First-principles data

Formula	Space group	System	Functional	Result
Nb5CN4	R-3m	pressure: 20 GPa	r2SCAN	unit-cell edge length a 3.077 angstrom; lattice parameter c 37.56 angstrom; crystallographic density Dx 8.612 g/cm3; mean nearest-neighbour distance 2.159 angstrom; minimum distance from Nb to its nearest neighbors 2.146 angstrom; longest Nb–neighbour distance in the first coordination sphere 2.224 angstrom
Pd4CuIn	C2/m	-	PBEsol	density of states within about 0.2 eV of the Fermi energy 0.450 states/eV per atom